With GAM, we obtain for L12 Mn3Ge [Pm-3m] (-0.8% biaxial strain in the (111) plane) a volume of 14.6 Å³/atom.